[r2SCAN] Ti₂Si₅ (space group P-1): formation energy per atom = -0.41 eV atom⁻¹
[r2SCAN+rVV10] AuCsBr₃ (space group I4/mcm): formation energy per atom = -1.02 eV atom⁻¹
[r2SCAN] Ni₅Sc₃La₂ (space group Pmm2): formation energy per atom = -0.37 eV atom⁻¹
[HSE06] GdO₂ (space group C2/m): maximum local magnetic moment = 6.87 μ_B, magnetisation μ_0M = 0.00 T, energy of the lowest non-ferromagnetic order relative to the ferromagnetic state = -2 meV per magnetic atom
[r2SCAN] TaTiN₃ (space group C2/m): computed bandgap = 1.41 eV
[r2SCAN] MnTaLu₂C₃ (space group Cm): volume per atom = 14.1 Å3/atom
[HSE06] CaGeP₂ (space group I-42d): computed bandgap = 1.52 eV
[r2SCAN+rVV10] Ta₂AgYTe₆ (space group P3): computed bandgap = 0.00 eV
[r2SCAN+rVV10] RhAl₂Se₅ (space group P2₁/c): density = 5.30 g/cm³, energy above the convex hull of competing phases = 160 meV per atom, cohesive energy E_c = 4.01 eV atom⁻¹, density of states at the Fermi level = 0.27 per eV per atom
[r2SCAN] MoScNaO₅ (space group Pna2₁), without spin polarization: volume per atom = 14.1 Å3/atom
[r2SCAN] SrV2O4Se2 (space group P-1): density = 4.35 g/cm³, energy above the convex hull of competing phases = 106 meV per atom, cohesive energy E_c = 5.26 eV atom⁻¹, density of states at the Fermi level = 0.19 per eV per atom
[r2SCAN] W₂TaHf (space group R3m): G-modulus = 98 GPa, Young's modulus E = 256 GPa
[r2SCAN] NbFe2C2 (space group P-3m1), (001) surface: work function φ = 3.88 eV
[PBEsol] Ni₂Mn (space group I4/mmm), compare: mixture: V_PBEsol = 10.74 Å3/atom, formation energy calculated with the PBEsol functional = -0.050 eV atom⁻¹, maximum local magnetic moment (PBEsol) = 2.64 μ_B
[r2SCAN] BeMoN2 (space group R3m): density = 6.28 g/cm³, energy above the convex hull of competing phases = -76 meV per atom, cohesive energy E_c = 5.66 eV atom⁻¹
[r2SCAN+D4] Bi₄O₄Se₃ (space group I4mm): computed bandgap = 0.00 eV
[r2SCAN] InWO3 (space group P21/c): magnetization M = 0.00 Bohr magnetons per atom
[r2SCAN+rVV10] Be7O4N2 (space group P63/mmc): density = 2.89 g/cm³, energy above the convex hull of competing phases = 44 meV per atom, cohesive energy E_c = 6.01 eV atom⁻¹
[r2SCAN] hexagonal Cr₅Si₃ (space group P6₃/mcm): formation energy per atom = -0.22 eV atom⁻¹; vs measured: Cr5Si3 (I4/mcm): formation enthalpy -211.4 kJ/mol, or -0.2739 eV/atom (298 K)
[r2SCAN] ZnGe₂(NH₃)₂(CH₃)₂SeS₃ (space group P1): r2SCAN electronic dielectric constant = 2.57
[r2SCAN+rVV10] Fe₁₂MgLi₁₁Se₁₂S₁₂ (space group P1): volume per atom = 21.3 Å3/atom
[r2SCAN+rVV10] Rb10MoAs14O2S2I2 (space group P1): volume per atom = 35.4 Å3/atom
[r2SCAN] CuRhTa (space group I4mm), (103) surface: surface formation energy = 2.47 J/m2
[r2SCAN] Mn₂TiC (space group I4/mmm): magnetization M = 0.00 Bohr magnetons per atom